DFT results

Mo2ReS8Ti (P3m1) was studied in r²SCAN, where its total magnetic moment per atom equals 0.07 μB per atom.